Calculations on a neutral V_{Zn} center (site 1 of 2) in monoclinic Cd2Mg3O7Zn2 [Cm] (42-atom supercell) with BEEF-vdW yield a cell spin magnetic moment of 1.999 μB and a largest local magnetic moment (spin contribution) of 0.355 μB.
With r2SCAN+rVV10, we obtain for a W_{Cd} center in orthorhombic CdCu2S4Si [Pmn21] (on 1 of 4 sublattice sites) a cell spin magnetic moment of 2 μB and a largest local magnetic moment (spin contribution) of 1.002 μB.
With r2SCAN+rVV10, we obtain for a neutral V_{In} center (site 2 of 3) in monoclinic Ga2In3N8Sc3 [Cm] (48-atom supercell) (remark: doubtful: the moment doesn't fit the electron count, so bands are partly filled on this k-mesh) a cell spin magnetic moment of 2.384 μB and a largest local magnetic moment (spin contribution) of 0.469 μB.
With LDA, we obtain for Cd substituting for P in Mg2PN3 [Cmc21] (12.5% Cd) a cell spin magnetic moment of 3 μB and a largest local magnetic moment (spin contribution) of 0.501 μB.